compound  symmetry  case  method  result
Ba₂HfO₄  I4/mmm  point defect Oᵢ  r2SCAN with HSE06 band edges  transition level ε(2-/0) measured from the VBM 2.47 eV; transition level ε(2-/0) measured down from the CBM 2.38 eV
Pb0.486Sr0.514Te  Fm-3m  random alloy  r2SCAN+rVV10  average volume per atom 35.8 Å³/atom